DFT results

Q: What does r2SCAN + Boltzmann transport with a constant relaxation time give for CaRh2P2 [I4/mmm, no. 139] (after r2SCAN structural relaxation) (remark: this method missed its lab check on Hall coefficients for a constant mean free path; so anisotropic that a polycrystal's value can lie far from the mean)?
A: The ordinary weak-field Hall coefficient at 295 K (negative if electron-like) (field along a) is 0.191 ×10⁻¹⁰ m³/C, the ordinary weak-field Hall coefficient at 295 K (negative if electron-like) (field along c) is 3.42 ×10⁻¹⁰ m³/C and the ordinary weak-field Hall coefficient at 295 K (negative if electron-like) (averaged over directions) is 1.27 ×10⁻¹⁰ m³/C.

Q: What does HSE06 + Boltzmann transport with a constant relaxation time give for NiPdTe [Pnma, no. 62] (r2SCAN-optimized geometry with lattice parameters b < c < a) (remark: the same calculation in r2SCAN missed its lab check on Hall coefficients for a constant mean free path)?
A: The ordinary weak-field Hall coefficient at 295 K (negative if electron-like) (field along a) is -0.192 ×10⁻¹⁰ m³/C, the ordinary weak-field Hall coefficient at 295 K (negative if electron-like) (field along b) is -5.22 ×10⁻¹⁰ m³/C, the ordinary weak-field Hall coefficient at 295 K (negative if electron-like) (field along c) is 4.54 ×10⁻¹⁰ m³/C and the ordinary weak-field Hall coefficient at 295 K (negative if electron-like) (averaged over directions) is -0.288 ×10⁻¹⁰ m³/C.

Q: What does LAK + Boltzmann transport with a constant mean free path give for Sc5Rh2In4 [Pbam, no. 55] (DFT-r2SCAN optimised structure, c0 < a0 < b0) (remark: the same calculation in r2SCAN missed its lab check; a component's sign depends on the scattering that is assumed; so anisotropic that a polycrystal's value can lie far from the mean)?
A: The ordinary weak-field Hall coefficient at 295 K (negative if electron-like) (field along a) is -0.057 ×10⁻¹⁰ m³/C, the ordinary weak-field Hall coefficient at 295 K (negative if electron-like) (field along b) is 0.480 ×10⁻¹⁰ m³/C, the ordinary weak-field Hall coefficient at 295 K (negative if electron-like) (field along c) is -5.39 ×10⁻¹⁰ m³/C and the ordinary weak-field Hall coefficient at 295 K (negative if electron-like) (averaged over directions) is -1.66 ×10⁻¹⁰ m³/C.

Q: What does HSE06 + Boltzmann transport with a constant relaxation time give for NbTe4 [P4/mcc, no. 124] (after r2SCAN structural relaxation) (remark: the same calculation in r2SCAN missed its lab check on Hall coefficients for a constant mean free path; without dispersion, so weakly bound layers or chains may lie too far apart; so anisotropic that a polycrystal's value can lie far from the mean)?
A: The ordinary weak-field Hall coefficient at 295 K (negative if electron-like) (field along a) is -7.28 ×10⁻¹⁰ m³/C, the ordinary weak-field Hall coefficient at 295 K (negative if electron-like) (field along c) is -41.8 ×10⁻¹⁰ m³/C and the ordinary weak-field Hall coefficient at 295 K (negative if electron-like) (averaged over directions) is -18.8 ×10⁻¹⁰ m³/C.

Task: estimate the r2SCAN with spin–orbit coupling + Boltzmann transport with a constant mean free path result for pyrite-type RhTe2 (after r2SCAN structural relaxation) (remark: the same calculation in r2SCAN missed its lab check).
Answer: ordinary weak-field Hall coefficient at 295 K (negative if electron-like) -2.19 ×10⁻¹⁰ m³/C

Q: What does LAK + Boltzmann transport with a constant mean free path give for Ta5Sb4 [I4/m, no. 87] (after r2SCAN structural relaxation) (remark: the same calculation in r2SCAN missed its lab check; a component's sign depends on the scattering that is assumed)?
A: The ordinary weak-field Hall coefficient at 295 K (negative if electron-like) (field along a) is 1.51 ×10⁻¹⁰ m³/C, the ordinary weak-field Hall coefficient at 295 K (negative if electron-like) (field along c) is -15.8 ×10⁻¹⁰ m³/C and the ordinary weak-field Hall coefficient at 295 K (negative if electron-like) (averaged over directions) is -4.25 ×10⁻¹⁰ m³/C.

Task: estimate the LAK + Boltzmann transport with a constant mean free path result for La3Al [Pm-3m, no. 221] (after r2SCAN structural relaxation) (remark: the same calculation in r2SCAN missed its lab check; the lattice has imaginary phonons at 295 K in one or more functionals).
Answer: ordinary weak-field Hall coefficient at 295 K (negative if electron-like) -1.07 ×10⁻¹⁰ m³/C

Q: What does LAK + Boltzmann transport with a constant mean free path give for ScIr3B [Pm-3m, no. 221] (after r2SCAN structural relaxation) (remark: the same calculation in r2SCAN missed its lab check)?
A: The ordinary weak-field Hall coefficient at 295 K (negative if electron-like) is 0.330 ×10⁻¹⁰ m³/C.

Task: estimate the HSE06 + Boltzmann transport with a constant mean free path result for ZrPtSi [Pnma, no. 62] (structure optimized with r2SCAN, axes chosen so that c > a > b) (remark: the same calculation in r2SCAN missed its lab check; its Fermi surface is small, so slight doping could change this greatly; the mean Hall coefficient's sign depends on the scattering that is assumed).
Answer: ordinary weak-field Hall coefficient at 295 K (negative if electron-like) (field along a) -185 ×10⁻¹⁰ m³/C, ordinary weak-field Hall coefficient at 295 K (negative if electron-like) (field along b) 66.5 ×10⁻¹⁰ m³/C, ordinary weak-field Hall coefficient at 295 K (negative if electron-like) (field along c) 99.2 ×10⁻¹⁰ m³/C and ordinary weak-field Hall coefficient at 295 K (negative if electron-like) (averaged over directions) -6.40 ×10⁻¹⁰ m³/C

Task: estimate the LAK + Boltzmann transport with a constant mean free path result for HfGa2 [I4_1/amd, no. 141] (after r2SCAN structural relaxation) (remark: the same calculation in r2SCAN missed its lab check; a component's sign depends on the scattering that is assumed).
Answer: ordinary weak-field Hall coefficient at 295 K (negative if electron-like) (field along a) 0.422 ×10⁻¹⁰ m³/C, ordinary weak-field Hall coefficient at 295 K (negative if electron-like) (field along c) 0.078 ×10⁻¹⁰ m³/C and ordinary weak-field Hall coefficient at 295 K (negative if electron-like) (averaged over directions) 0.307 ×10⁻¹⁰ m³/C

Q: What does HSE06 + Boltzmann transport with a constant mean free path give for Ni2Ga3 [P-3m1, no. 164] (after r2SCAN structural relaxation) (remark: the same calculation in r2SCAN missed its lab check)?
A: The ordinary weak-field Hall coefficient at 295 K (negative if electron-like) (field along a) is 1.40 ×10⁻¹⁰ m³/C, the ordinary weak-field Hall coefficient at 295 K (negative if electron-like) (field along c) is 2.70 ×10⁻¹⁰ m³/C and the ordinary weak-field Hall coefficient at 295 K (negative if electron-like) (averaged over directions) is 1.83 ×10⁻¹⁰ m³/C.

Q: What does r2SCAN with spin–orbit coupling + Boltzmann transport with a constant relaxation time give for LaCoAl4 [Pmma, no. 51] (r2SCAN-optimized geometry with lattice parameters b < c < a) (remark: the same calculation in r2SCAN missed its lab check on Hall coefficients for a constant mean free path; a component's sign depends on the scattering that is assumed)?
A: The ordinary weak-field Hall coefficient at 295 K (negative if electron-like) (field along a) is 38.4 ×10⁻¹⁰ m³/C, the ordinary weak-field Hall coefficient at 295 K (negative if electron-like) (field along b) is 31.2 ×10⁻¹⁰ m³/C, the ordinary weak-field Hall coefficient at 295 K (negative if electron-like) (field along c) is 64.1 ×10⁻¹⁰ m³/C and the ordinary weak-field Hall coefficient at 295 K (negative if electron-like) (averaged over directions) is 44.6 ×10⁻¹⁰ m³/C.

Q: What does r2SCAN + Boltzmann transport with a constant mean free path give for ZrMoGe [Pnma, no. 62] (structure optimized with r2SCAN, axes chosen so that c > a > b) (remark: this method missed its lab check; a component's sign depends on the scattering that is assumed; the bands' parts of the mean Hall coefficient nearly cancel, so unequal scattering could change even its sign)?
A: The ordinary weak-field Hall coefficient at 295 K (negative if electron-like) (field along a) is 1.19 ×10⁻¹⁰ m³/C, the ordinary weak-field Hall coefficient at 295 K (negative if electron-like) (field along b) is -2.44 ×10⁻¹⁰ m³/C, the ordinary weak-field Hall coefficient at 295 K (negative if electron-like) (field along c) is -1.75 ×10⁻¹⁰ m³/C and the ordinary weak-field Hall coefficient at 295 K (negative if electron-like) (averaged over directions) is -1.00 ×10⁻¹⁰ m³/C.

Task: estimate the PBEsol + Boltzmann transport with a constant mean free path result for AlB2-type HfB2 [P6/mmm] (r2SCAN structure) (remark: the same calculation in r2SCAN missed its lab check).
Answer: ordinary weak-field Hall coefficient at 295 K (negative if electron-like) (field along a) -17.6 ×10⁻¹⁰ m³/C, ordinary weak-field Hall coefficient at 295 K (negative if electron-like) (field along c) -10.7 ×10⁻¹⁰ m³/C and ordinary weak-field Hall coefficient at 295 K (negative if electron-like) (averaged over directions) -15.3 ×10⁻¹⁰ m³/C

Q: What does r2SCAN + Boltzmann transport with a constant mean free path give for Na3Cu4S4 [Pbam, no. 55] (DFT-r2SCAN optimised structure, c0 < a0 < b0) (remark: this method missed its lab check; the mean Hall coefficient's sign depends on the scattering that is assumed; the bands' parts of the mean Hall coefficient nearly cancel, so unequal scattering could change even its sign; so anisotropic that a polycrystal's value can lie far from the mean; numerically unsure, as it hardly conducts in one direction)?
A: The ordinary weak-field Hall coefficient at 295 K (negative if electron-like) (field along a) is 43.4 ×10⁻¹⁰ m³/C, the ordinary weak-field Hall coefficient at 295 K (negative if electron-like) (field along b) is 31.8 ×10⁻¹⁰ m³/C, the ordinary weak-field Hall coefficient at 295 K (negative if electron-like) (field along c) is -84.8 ×10⁻¹⁰ m³/C and the ordinary weak-field Hall coefficient at 295 K (negative if electron-like) (averaged over directions) is -3.20 ×10⁻¹⁰ m³/C.

Q: What does PBEsol + Boltzmann transport with a constant mean free path give for YAgSi [P-62m, no. 189] (after r2SCAN structural relaxation) (remark: the same calculation in r2SCAN missed its lab check; so anisotropic that a polycrystal's value can lie far from the mean)?
A: The ordinary weak-field Hall coefficient at 295 K (negative if electron-like) (field along a) is -31.0 ×10⁻¹⁰ m³/C, the ordinary weak-field Hall coefficient at 295 K (negative if electron-like) (field along c) is 56.0 ×10⁻¹⁰ m³/C and the ordinary weak-field Hall coefficient at 295 K (negative if electron-like) (averaged over directions) is -2.02 ×10⁻¹⁰ m³/C.